Relaxed structures from a DFT study of chd adsorbed on Rh(111) precovered with 1.9 (EtCp) per nm²

They can include metastable forms and reference structures, such as a clean host or a free molecule. Learned potentials proposed many of the starting structures, and made any amorphous part.

A slab (C27H35Rh100), relaxed in rev-vdW-DF2 with the first 50 atoms held:
162
Lattice="13.4753 0 0 -6.7377 11.67 0 0 0 25" pbc="T T F"
Rh 0 1.556 6
Rh 2.695 1.556 6
Rh 5.39 1.556 6
Rh 8.085 1.556 6
Rh 10.78 1.556 6
Rh -1.347 3.89 6
Rh 1.348 3.89 6
Rh 4.043 3.89 6
Rh 6.738 3.89 6
Rh 9.433 3.89 6
Rh -2.695 6.224 6
Rh 0 6.224 6
Rh 2.695 6.224 6
Rh 5.39 6.224 6
Rh 8.085 6.224 6
Rh -4.043 8.558 6
Rh -1.347 8.558 6
Rh 1.348 8.558 6
Rh 4.043 8.558 6
Rh 6.738 8.558 6
Rh -5.39 10.892 6
Rh -2.695 10.892 6
Rh 0 10.892 6
Rh 2.695 10.892 6
Rh 5.39 10.892 6
Rh 1.348 0.778 8.2
Rh 4.043 0.778 8.2
Rh 6.738 0.778 8.2
Rh 9.433 0.778 8.2
Rh 12.128 0.778 8.2
Rh 0 3.112 8.2
Rh 2.695 3.112 8.2
Rh 5.39 3.112 8.2
Rh 8.085 3.112 8.2
Rh 10.78 3.112 8.2
Rh -1.347 5.446 8.2
Rh 1.348 5.446 8.2
Rh 4.043 5.446 8.2
Rh 6.738 5.446 8.2
Rh 9.433 5.446 8.2
Rh -2.695 7.78 8.2
Rh 0 7.78 8.2
Rh 2.695 7.78 8.2
Rh 5.39 7.78 8.2
Rh 8.085 7.78 8.2
Rh -4.043 10.114 8.2
Rh -1.347 10.114 8.2
Rh 1.348 10.114 8.2
Rh 4.043 10.114 8.2
Rh 6.738 10.114 8.2
Rh 1.347 11.668 10.336
Rh 0.005 0.023 10.372
Rh 2.693 0.012 10.353
Rh 5.39 0.009 10.369
Rh 10.784 0.021 10.37
Rh -1.344 2.343 10.378
Rh 1.344 2.34 10.394
Rh 4.042 2.333 10.373
Rh 6.723 2.329 10.371
Rh 9.447 2.333 10.366
Rh -2.685 4.679 10.379
Rh -0.003 4.675 10.4
Rh 2.696 4.661 10.393
Rh 5.37 4.658 10.366
Rh 8.087 4.667 10.365
Rh -4.039 7.007 10.389
Rh -1.34 6.984 10.394
Rh 1.343 6.995 10.378
Rh 4.035 6.992 10.36
Rh 6.746 6.99 10.363
Rh -5.369 9.331 10.374
Rh -2.696 9.333 10.376
Rh 0.008 9.314 10.374
Rh 2.685 9.329 10.367
Rh 5.393 9.334 10.362
Rh 8.086 1.53 12.498
Rh 1.345 3.893 12.495
Rh 6.747 3.898 12.497
Rh 9.399 3.872 12.491
Rh 5.396 6.233 12.509
Rh -1.357 8.582 12.496
Rh 4.067 8.582 12.506
Rh 6.722 8.561 12.514
Rh -5.392 10.906 12.506
Rh -2.689 10.882 12.499
Rh 0.016 10.9 12.501
Rh 2.683 10.9 12.504
Rh 5.39 10.866 12.499
Rh 2.701 1.537 12.593
Rh -1.367 3.895 12.594
Rh -2.753 6.225 12.622
Rh 2.72 6.242 12.574
Rh 8.061 6.188 12.631
Rh -0.01 1.544 12.71
Rh 5.419 1.534 12.715
Rh 10.751 1.538 12.726
Rh 4.059 3.889 12.717
Rh -0.002 6.243 12.736
Rh -4.062 8.608 12.725
Rh 1.359 8.594 12.717
C 3.206 1.774 14.631
C -1.387 3.342 14.634
C -3.491 6.529 14.629
C 2.345 6.54 14.621
H 6.813 8.557 14.584
C 12.802 1.077 14.738
C 4.559 1.185 14.696
C -0.216 2.438 14.694
C 10.903 2.461 14.705
C 3.407 3.24 14.698
C 4.816 3.52 14.738
C 0.983 5.973 14.7
C 8.585 6.023 14.666
C -3.366 7.983 14.717
C 2.173 8.004 14.681
C 11.318 1.081 14.774
C 5.55 2.23 14.769
C 0.031 7.046 14.762
C 0.772 8.334 14.783
C -4.5 8.844 14.83
H 8.552 4.949 14.913
H -2.38 8.403 14.939
H 2.97 8.665 15.034
H 4.732 0.17 15.066
H 0.747 2.762 15.089
H 9.941 2.815 15.085
H 2.651 3.911 15.106
H 0.784 4.978 15.097
H -4.291 9.887 15.097
H 9.497 0.04 15.219
H -0.098 0.244 15.152
H 7.338 1.138 15.225
H 2.394 1.301 15.197
H 7.55 2.892 15.169
H -1.38 4.277 15.207
H 5.252 4.431 15.157
H -2.735 5.939 15.171
H 3.177 6.077 15.163
H -0.947 6.945 15.233
H -0.745 9.814 15.166
H 4.202 10.686 15.202
C 7.643 8.314 15.31
H 0.909 10.401 15.309
C 10.56 0.006 15.514
C 6.862 2.095 15.503
H 6.628 6.409 15.527
C 0.26 9.539 15.535
C 7.653 6.809 15.585
H 7.345 8.869 16.221
H 8.004 6.646 16.627
C 10.686 0.164 17.037
C 6.675 2.168 17.026
C 0.217 9.297 17.051
H 6.226 3.127 17.326
H -0.458 8.465 17.305
H 11.738 0.11 17.357
H 10.284 1.134 17.367
H 6.014 1.361 17.38
H 1.217 9.048 17.437
H 7.642 2.068 17.542
H -0.139 10.195 17.579
H 3.393 11.039 17.559

A slab (C27H35Rh100), relaxed in rev-vdW-DF2 with the first 50 atoms held:
162
Lattice="13.4753 0 0 -6.7377 11.67 0 0 0 25" pbc="T T F"
Rh 0 1.556 6
Rh 2.695 1.556 6
Rh 5.39 1.556 6
Rh 8.085 1.556 6
Rh 10.78 1.556 6
Rh -1.347 3.89 6
Rh 1.348 3.89 6
Rh 4.043 3.89 6
Rh 6.738 3.89 6
Rh 9.433 3.89 6
Rh -2.695 6.224 6
Rh 0 6.224 6
Rh 2.695 6.224 6
Rh 5.39 6.224 6
Rh 8.085 6.224 6
Rh -4.043 8.558 6
Rh -1.347 8.558 6
Rh 1.348 8.558 6
Rh 4.043 8.558 6
Rh 6.738 8.558 6
Rh -5.39 10.892 6
Rh -2.695 10.892 6
Rh 0 10.892 6
Rh 2.695 10.892 6
Rh 5.39 10.892 6
Rh 1.348 0.778 8.2
Rh 4.043 0.778 8.2
Rh 6.738 0.778 8.2
Rh 9.433 0.778 8.2
Rh 12.128 0.778 8.2
Rh 0 3.112 8.2
Rh 2.695 3.112 8.2
Rh 5.39 3.112 8.2
Rh 8.085 3.112 8.2
Rh 10.78 3.112 8.2
Rh -1.347 5.446 8.2
Rh 1.348 5.446 8.2
Rh 4.043 5.446 8.2
Rh 6.738 5.446 8.2
Rh 9.433 5.446 8.2
Rh -2.695 7.78 8.2
Rh 0 7.78 8.2
Rh 2.695 7.78 8.2
Rh 5.39 7.78 8.2
Rh 8.085 7.78 8.2
Rh -4.043 10.114 8.2
Rh -1.347 10.114 8.2
Rh 1.348 10.114 8.2
Rh 4.043 10.114 8.2
Rh 6.738 10.114 8.2
Rh 2.694 0.002 10.333
Rh -0.001 0.013 10.374
Rh 5.395 0.009 10.366
Rh 8.092 0.016 10.372
Rh 10.781 0.008 10.359
Rh -1.347 2.334 10.376
Rh 1.339 2.336 10.369
Rh 4.059 2.327 10.37
Rh 6.743 2.333 10.379
Rh 9.434 2.333 10.386
Rh -0.018 4.662 10.368
Rh 2.689 4.678 10.386
Rh 5.402 4.665 10.361
Rh 8.091 4.663 10.383
Rh 10.78 4.666 10.388
Rh -1.355 6.993 10.359
Rh 1.351 6.998 10.374
Rh 4.039 7.005 10.382
Rh 6.752 6.988 10.365
Rh 9.43 7.005 10.387
Rh -5.375 9.321 10.373
Rh -2.696 9.335 10.362
Rh 0.003 9.335 10.371
Rh 2.7 9.331 10.372
Rh 5.384 9.326 10.382
Rh 2.693 1.532 12.503
Rh 1.362 3.892 12.504
Rh 4.022 3.887 12.492
Rh 9.43 3.89 12.488
Rh -0.025 6.226 12.511
Rh 5.419 6.211 12.509
Rh -1.333 8.572 12.5
Rh 6.745 8.562 12.503
Rh -5.374 10.909 12.502
Rh -2.705 10.908 12.502
Rh -0.001 10.865 12.498
Rh 2.7 10.902 12.51
Rh 5.399 10.87 12.5
Rh 10.796 1.527 12.606
Rh 6.707 3.888 12.624
Rh -2.714 6.243 12.606
Rh 1.331 8.558 12.607
Rh 0.018 1.538 12.729
Rh 5.362 1.538 12.723
Rh 8.089 1.543 12.692
Rh -1.346 3.898 12.696
Rh 2.697 6.203 12.712
Rh 8.086 6.205 12.656
Rh -4.037 8.618 12.721
Rh 4.058 8.573 12.705
C 11.329 1.802 14.639
C -3.339 6.575 14.617
H 7 8.608 14.639
C 6.035 0.959 14.73
C 7.508 1.038 14.715
C 12.712 1.264 14.748
C 0.153 2.376 14.743
C 7.866 2.43 14.687
C 6.637 3.251 14.65
C 11.456 3.276 14.682
C -0.626 3.63 14.722
C 8.736 6.068 14.672
C 3.44 6.547 14.729
C 2.027 6.801 14.69
C 4.134 7.852 14.729
C -3.212 8.028 14.69
C 1.779 8.268 14.66
C 3.132 8.882 14.678
C 5.498 2.296 14.75
C -4.341 8.885 14.843
H 8.711 4.998 14.922
H -2.214 8.445 14.869
H 3.736 3.523 14.963
H 5.652 10.818 14.981
H 5.499 0.09 15.119
H 8.141 0.247 15.123
H 1.167 2.328 15.147
H 8.809 2.815 15.073
H 10.662 3.918 15.064
H -0.242 4.562 15.139
H 1.277 6.116 15.092
H -4.126 9.931 15.088
H 3.29 9.897 15.054
H 10.531 1.314 15.214
H 6.596 4.184 15.225
H 3.898 5.652 15.154
H -2.557 6.011 15.153
H 5.121 7.979 15.172
H 3.5 1.815 15.327
H 0.459 9.854 15.3
H -6.169 11.35 15.293
H -0.216 8.23 15.424
C 7.819 8.354 15.365
C 6.251 11.628 15.448
C 4.212 2.65 15.454
H 6.808 6.444 15.603
C 7.834 6.848 15.627
C 0.705 8.817 15.583
H 7.547 8.901 16.287
H 8.219 6.676 16.655
C 12.671 0.033 16.949
C 4.427 2.943 16.946
H 11.61 0.271 17.123
H 5.096 3.805 17.093
C 1.111 8.754 17.063
H 2.002 9.37 17.258
H -0.2 0.811 17.44
H 3.47 3.17 17.439
H 1.347 7.722 17.366
H 6.147 10.742 17.441
H 4.879 2.078 17.455
H 0.298 9.12 17.708

A slab (C27H35Rh100), relaxed in rev-vdW-DF2 with the first 50 atoms held:
162
Lattice="13.4753 0 0 -6.7377 11.67 0 0 0 25" pbc="T T F"
Rh 0 1.556 6
Rh 2.695 1.556 6
Rh 5.39 1.556 6
Rh 8.085 1.556 6
Rh 10.78 1.556 6
Rh -1.347 3.89 6
Rh 1.348 3.89 6
Rh 4.043 3.89 6
Rh 6.738 3.89 6
Rh 9.433 3.89 6
Rh -2.695 6.224 6
Rh 0 6.224 6
Rh 2.695 6.224 6
Rh 5.39 6.224 6
Rh 8.085 6.224 6
Rh -4.043 8.558 6
Rh -1.347 8.558 6
Rh 1.348 8.558 6
Rh 4.043 8.558 6
Rh 6.738 8.558 6
Rh -5.39 10.892 6
Rh -2.695 10.892 6
Rh 0 10.892 6
Rh 2.695 10.892 6
Rh 5.39 10.892 6
Rh 1.348 0.778 8.2
Rh 4.043 0.778 8.2
Rh 6.738 0.778 8.2
Rh 9.433 0.778 8.2
Rh 12.128 0.778 8.2
Rh 0 3.112 8.2
Rh 2.695 3.112 8.2
Rh 5.39 3.112 8.2
Rh 8.085 3.112 8.2
Rh 10.78 3.112 8.2
Rh -1.347 5.446 8.2
Rh 1.348 5.446 8.2
Rh 4.043 5.446 8.2
Rh 6.738 5.446 8.2
Rh 9.433 5.446 8.2
Rh -2.695 7.78 8.2
Rh 0 7.78 8.2
Rh 2.695 7.78 8.2
Rh 5.39 7.78 8.2
Rh 8.085 7.78 8.2
Rh -4.043 10.114 8.2
Rh -1.347 10.114 8.2
Rh 1.348 10.114 8.2
Rh 4.043 10.114 8.2
Rh 6.738 10.114 8.2
Rh 2.692 0.004 10.335
Rh 5.394 0.02 10.368
Rh 8.088 0.018 10.366
Rh 10.783 0.008 10.37
Rh 13.467 0.003 10.367
Rh 1.326 2.338 10.383
Rh 4.049 2.332 10.368
Rh 6.742 2.336 10.377
Rh 9.434 2.321 10.415
Rh 12.128 2.33 10.388
Rh -0.005 4.679 10.361
Rh 2.7 4.68 10.382
Rh 5.4 4.663 10.355
Rh 8.085 4.664 10.382
Rh 10.772 4.673 10.362
Rh -4.044 7.006 10.387
Rh -1.347 6.997 10.375
Rh 1.35 7.003 10.372
Rh 4.036 6.995 10.377
Rh 6.752 6.994 10.363
Rh -5.369 9.326 10.377
Rh -2.691 9.332 10.363
Rh 0.008 9.334 10.381
Rh 2.687 9.338 10.367
Rh 5.392 9.329 10.366
Rh 2.686 1.554 12.508
Rh -1.346 3.927 12.514
Rh 1.352 3.881 12.503
Rh 4.026 3.904 12.507
Rh 9.446 3.889 12.497
Rh 5.406 6.217 12.506
Rh -1.352 8.594 12.493
Rh 4.063 8.575 12.498
Rh 6.732 8.553 12.507
Rh -5.373 10.905 12.501
Rh -2.713 10.912 12.493
Rh -0.004 10.887 12.498
Rh 2.682 10.894 12.502
Rh 6.724 3.899 12.605
Rh -2.719 6.223 12.603
Rh -0.001 6.228 12.605
Rh 5.388 10.873 12.572
Rh 8.06 1.549 12.721
Rh 0.025 1.565 12.73
Rh 5.341 1.552 12.708
Rh 10.785 1.562 12.722
Rh 2.713 6.223 12.726
Rh 8.083 6.202 12.664
Rh -4.041 8.61 12.722
Rh 1.35 8.586 12.698
C 6.684 3.328 14.639
C -3.333 6.549 14.614
C 0.475 6.582 14.639
H 6.974 8.527 14.646
C 5.361 11.365 14.619
C -0.164 0.533 14.689
C 10.957 0.634 14.697
C 7.3 1.035 14.734
C 11.462 1.978 14.749
C 7.82 2.377 14.711
C 5.466 2.499 14.692
C 1.823 5.976 14.714
C 8.748 6.036 14.676
C -3.217 8.003 14.689
C 0.699 8.047 14.692
C 2.113 8.305 14.718
C 5.818 1.103 14.764
C -0.529 1.922 14.787
C 2.827 7.005 14.765
C -4.356 8.853 14.841
H 8.743 4.962 14.915
H -2.222 8.425 14.882
H 0.794 0.143 15.044
H 4.508 2.891 15.043
H 7.829 0.174 15.149
H 9.983 0.328 15.081
H 8.785 2.662 15.132
H 1.991 4.972 15.106
H -2.556 5.97 15.14
H -0.047 8.741 15.085
H 2.565 9.216 15.119
H -4.147 9.897 15.099
H -1.528 10.738 15.091
H 10.927 2.829 15.178
H -0.029 3.948 15.236
H 6.715 4.264 15.205
H -0.348 6.145 15.217
H 4.846 7.617 15.154
H 5.324 10.41 15.156
H 3.925 0.267 15.291
H 1.33 2.816 15.335
H 4.571 5.875 15.274
C 7.809 8.31 15.368
C 4.993 0.074 15.496
C 4.129 6.858 15.513
C 0.259 2.938 15.57
C 7.857 6.807 15.648
H 6.838 6.392 15.658
H 7.53 8.864 16.285
H 8.275 6.655 16.666
C 5.253 0.096 17.011
C 3.932 6.995 17.03
C 0.028 2.802 17.084
H -0.431 11.541 17.238
H -1.035 2.932 17.338
H 3.508 7.977 17.289
H 5.022 1.085 17.435
H 0.341 1.81 17.442
H 3.246 6.222 17.409
H -2.109 11.019 17.523
H 0.604 3.561 17.634
H 4.892 6.889 17.559
